First-principles data

At the GGA-PBEsol level, the (100) surface of tetragonal RbGdTe₄ (No. 125) (slab thickness = 6.8 Å) shows a total magnetic moment per atom of 1.17 μ_B/atom.
At the GGA-PBEsol level, the (111) surface of cubic Ca2Sn (Fm-3m) (8.6 Å film) shows a surface energy of 0.49 J m-2.
According to LDA, the (100) surface of monoclinic Pb₄S₂SeTe (No. 12) (slab thickness = 14.0 Å) (remark: doubtful: it includes the strain energy of another functional's geometry) has a surface energy of 0.70 J m-2.
At the GGA-PBEsol level, Pd at the Cu position (Pd(Cu)) (next to 1 Al and 7 Zn) in monoclinic Cu₆Zn₅Al (No. 12) (1 in every 18 substituted) shows a density of states N(E) averaged over approximately EF ± 0.4 eV of 0.234 states/eV per atom.
According to GGA-PBEsol, the (110) surface of tetragonal La₃Zn₂Al (No. 123) (slab thickness = 5.2 Å) has an E_vac − EF of 2.91 eV.
According to MACE-MPA-0 (machine-learned potential), Sb at the P position (Sb(P)) in orthorhombic AgCu₂PS₄ (No. 31) (1 in every 4 substituted) has an energy of substitution of 0.70 eV.
According to r²SCAN, monoclinic Pb₃GeSi₁₄C₂ (No. 6) has an average distance from Ge to its 4 nearest neighbors of 2.244 angstrom and an average distance from Pb to its 4 nearest neighbors of 2.562 angstrom.
According to r²SCAN, the (010) surface of orthorhombic SrMgZn₂F₈ (No. 65) (slab thickness = 7.0 Å) has a surface energy of 0.44 J m-2.
At the GGA-PBEsol level, Ga at the B position (Ga(B)) (site 1 of 3) in hP12-WB₂ (doped with 12.5% gallium) shows a density of states N(E) averaged over approximately EF ± 0.4 eV of 0.377 states/eV per atom.
At the MACE-MPA-0 (machine-learned potential) level, trigonal AlSiO₃ (No. 162) shows a C44 of 32.14 GPa, a frequency of the highest optical mode at Γ in the computed cell of 765.2 cm^-1, a polycrystalline Poisson's ratio ν (Hill average) of 0.286, a polycrystalline P-wave velocity of 8.588 km s⁻¹, a shear sound speed (polycrystalline) of 4.700 km s⁻¹ and a ΘD (elastic) of 690.5 K.
According to HSE, neutral interstitial O (Oᵢ) in monoclinic NaO₂Br (No. 14) (supercell of 32 atoms) has a theoretical max. energy gap near EF of 3.663 eV and a theoretical highest occupied to lowest unoccupied eigenvalue gap of 3.663 eV.
According to PET-MAD-S 1.6 (machine-learned potential), orthorhombic SnPbCd₈Se₂Te₈ (No. 65) has a Hill shear modulus of 24.45 GPa, an E_Hill of 62.96 GPa, a frequency of the highest optical mode at Γ in the computed cell of 125.4 cm^-1, a ΔE_mix vs. I4/mmm SnCd₄SeTe₄ and I4/mmm PbCd₄SeTe₄ of 0.086 meV atom⁻¹, a polycrystalline Poisson's ratio ν (Hill average) of 0.288 and a polycrystalline P-wave velocity of 3.403 km s⁻¹.
At the r2SCAN+D3(BJ) level, a neutral vacant Nb site (Va(Nb)) in monoclinic Nb₂WS₅Se (No. 8) (supercell of 36 atoms) shows a density of states N(E) averaged over approximately EF ± 0.4 eV of 0.527 states/eV per atom.
At the rev-vdW-DF2 level, monoclinic Bi₃Te₄ (No. 12) shows an atomic volume of 34.5 Å3/atom.
At the r²SCAN level, O at the N position (O(N)) (6-fold site) in hexagonal SrHf₃N₄ (No. 194) (1 in every 24 substituted) shows a density of states N(E) averaged over approximately EF ± 0.4 eV of 0.215 states/eV per atom.
At the r²SCAN level, F at the O position (F(O)) (6-fold site) in antiferrodistortive SrTiO₃ (1 in every 24 substituted) shows an a of 5.520 angstrom, a lattice parameter c of 7.875 angstrom, an average nearest-neighbor distance at the 2-coordinate dopant site of 2.114 angstrom and a relative change in volume per atom of 0.676 %.
According to r²SCAN, Hg at the Cu position (Hg(Cu)) in wurtzite-stannite MgCu₂SiSe₄ (1 in every 8 substituted) has an a of 7.912 angstrom, a cell length b of 6.938 angstrom, a lattice parameter c of 6.564 angstrom, an average nearest-neighbor distance at the 4-coordinate dopant site of 2.759 angstrom and a relative change in volume per atom of 2.512 %.
According to r²SCAN, rhombohedral Y₂IrNi₃ (No. 166) has an a of 5.044 angstrom and a lattice parameter c of 12.87 angstrom.
At the GGA-PBEsol level, a neutral vacant Se site (Va(Se)) (site 3 of 3) in monoclinic PdSe₆Cl₂ (No. 14) (36 atoms per supercell, pure elements as reference) (remark: doubtful: it includes the strain energy of another functional's geometry) shows a formation energy of 0.52 eV.
At the WC level, Pt at the W position (Pt(W)) in tetragonal WGe₂ (No. 139) (1 in every 9 substituted) (remark: doubtful: it includes the strain energy of another functional's geometry) shows an energy of substitution of 0.72 eV.
According to r²SCAN, Mn at the Cu position (Mn(Cu)) in stannite Cu₂ZnSnS₄ (doped with 25% manganese) (remark: doubtful: the moment doesn't fit the electron count, so bands are partly filled on this k-mesh) has a cell spin magnetic moment of 4.404 Bohr magnetons and a largest on-site spin moment of 4.260 Bohr magnetons.
At the r²SCAN level, monoclinic Hf₅MnSb₂ (No. 15) shows a density of states N(E) averaged over approximately EF ± 0.4 eV of 0.737 states/eV per atom, a spin polarization near the Fermi level of 20.69 % and a largest on-site spin moment of 2.624 Bohr magnetons.
According to r²SCAN, Mn2Zr3S8 (C2/m) has a formation energy of -1.56 eV atom⁻¹.
According to r²SCAN, the (111) surface of antifluorite Mg₂Ge (slab thickness = 14.7 Å) has an IP of 3.32 eV.